Calculated properties

interstitial C near the polar-face SiO2/4H-SiC interfaces, model 3, 0.9 Å into the amorphous SiO2 from interface 1, the Si face, (0001), of 4H-SiC against SiO2, bonded to 1 C + 1 H at charge +2, bonded to 1 C + 1 H + 1 Si at charge -2 | r2SCAN (remark: one site in one model; the defect moves or rebonds away from this site; the same calculation in HSE06 missed its lab check) | ε(+1/0) − E_VBM, 4H-SiC: 0.56 eV